| crystal | system | method | length of the new In-O bond in the product [Å] |
|---|---|---|---|
| hydroxylated monoclinic ZrO2(-111), with 4.5 bridging OH per nm² | reaction O-H* + InMe3 → O-InMe2* + CH4 (first ligand exchange), simulation cell of area 1.33 nm² | r²SCAN+rVV10 | 2.16 |
| hydroxylated cubic bixbyite In2O3(111) with 3.4 bridging OH groups per nm² | reaction O-H* + O-InMe2* → (O)2InMe* + CH4 (later ligand exchange; following O-H* + InMe3 → O-InMe2* + CH4; the grafted In is bonded to one O and one OH of the surface), surface supercell of 1.78 nm² | r²SCAN+rVV10 | 2.37 |